Simulation summary

| Formula | Symmetry | Case | Functional | Remark | Result |
|---|---|---|---|---|---|
| InGaS$_3$ | Cm | Ti substituting for Ga ($\mathrm{Ti_{Ga}}$), Ti doping level: 16.7% | DFT (PBE) | - | total spin magnetic moment of the cell 0.992 μ_B; max. atomic spin moment m$_s$ 0.609 μ_B |
| rock-salt indium nitride | Fm-3m | Si substituting for N ($\mathrm{Si_{N}}$), on 1 of 16 sublattice sites | optB88-vdW | doubtful: the moment doesn't fit the electron count, so bands are partly filled on this k-mesh | total spin magnetic moment of the cell 0.770 μ_B; max. atomic spin moment m$_s$ 0.149 μ_B |
| sillimanite (Al$_2$SiO$_5$) | - | Sn substituting for Al ($\mathrm{Sn_{Al}}$) (4-fold site), on 1 of 8 sublattice sites | DFT (r2SCAN) | - | total spin magnetic moment of the cell 1 μ_B; max. atomic spin moment m$_s$ 0.366 μ_B |
| Sn4S7Se | Pm | As substituting for S (site 7 of 7), 1 in 14 | PBE+D3 | doubtful | total spin magnetic moment of the cell 0.979 μ_B |
| Ga$_3$AlP$_4$ | P-4m2 | Si substituting for P ($\mathrm{Si_{P}}$) (next to 4 Ga), on 1 of 16 sublattice sites | BLYP | doubtful | total spin magnetic moment of the cell 0.257 μ_B; max. atomic spin moment m$_s$ 0.083 μ_B |
| cubic tungsten trioxide | - | neutral W self-interstitial ($\mathrm{W_{i}}$), 32-site supercell | WC | doubtful: the moment doesn't fit the electron count, so bands are partly filled on this k-mesh | total spin magnetic moment of the cell 3.037 μ_B; max. atomic spin moment m$_s$ 2.239 μ_B |
| disilicon dinitride oxide | Cmc2$_1$ | neutral missing Si atom ($\mathrm{v_{Si}}$), 30-site supercell | r2SCAN+D4 | - | total spin magnetic moment of the cell 4 μ_B; max. atomic spin moment m$_s$ 0.638 μ_B |
| HfO2 | P42/nmc | neutral Li interstitial, 24-atom cell | DFT (PBE) | doubtful | total spin magnetic moment of the cell 0.276 μ_B; max. atomic spin moment m$_s$ 0.033 μ_B |
| sulvanite-type copper tantalum sulfide | - | Br substituting for S ($\mathrm{Br_{S}}$), on 1 of 16 sublattice sites | DFT (PBEsol) | doubtful | total spin magnetic moment of the cell 0.997 μ_B |
| MgZn$_2$O$_3$ | P3m1 | neutral missing Mg atom ($\mathrm{v_{Mg}}$) (site 2 of 2), 36-site supercell | DFT (PBEsol) | doubtful: the moment doesn't fit the electron count, so bands are partly filled on this k-mesh | total spin magnetic moment of the cell 1.84 μ_B; max. atomic spin moment m$_s$ 0.311 μ_B |
| lonsdaleite (carbon) | P6$_3$/mmc | neutral lattice vacancy ($\mathrm{v_{C}}$), 72-site supercell | DFT (r2SCAN) | doubtful | total spin magnetic moment of the cell 2 μ_B |
| InGa$_3$Te$_2$Se$_2$ | P3m1 | Cl substituting for Te ($\mathrm{Cl_{Te}}$) (next to 3 Ga), on 1 of 8 sublattice sites | PBE+D3(BJ) | doubtful: the moment doesn't fit the electron count, so bands are partly filled on this k-mesh | total spin magnetic moment of the cell 0.556 μ_B; max. atomic spin moment m$_s$ 0.047 μ_B |